DFT results

rutile SnO2 [P42/mnm], Os on Sn's site, charge +1, spin 3/2, about D2h symmetry, nucleus: Sn with 6 O at 2.05 to 2.12 Å, 3.72 Å from the atom with the most spin, mean of 4 alike / r2SCAN on HSE06 geometries (remark: the isotropic part lacks core polarization) / ¹¹⁹Sn isotropic hyperfine parameter: -20.4 MHz / ¹¹⁹Sn dipolar hyperfine coupling T (A∥ = a_iso + 2T): -1.68 MHz